rhombohedral InGa31O48 in R3, rhombohedral by B3LYP → net magnetic moment 0.00 μB per atom
GaSn2Bi in R3m by r2SCAN → net magnetic moment 0.00 μB per atom
orthorhombic SmTl2 in Cmmm, orthorhombic by r2SCAN (remark: 4f moments left out) → net magnetic moment 0.00 μB per atom
Nd2Fe12P7 in P-6 by r2SCAN (remark: 4f moments left out; the magnetic order is undecided) → net magnetic moment 0.00 μB per atom